First-principles data

trigonal NbCr3Al2C2 (niobium chromium aluminum carbide) (P3m1) was studied in HISS, where its calculated energy gap equals 0.0 eV.
trigonal Al4As6BIn (P3m1) was studied in revPBE0, where its calculated energy gap equals 1.1 eV.
Within r²SCAN, AuGa (P21/m) is found to have a calculated energy gap of 0.0 eV. In experiments on AuGa (B31, Pnma), the band gap is 0 eV (a metal, no gap).
orthorhombic CsKSb3 (cesium potassium antimonide) (Fmmm) was studied in MS-PBEl (remark: doubtful: the gap is so narrow that the bands may be crossed or inverted), where its calculated energy gap equals 0.1 eV.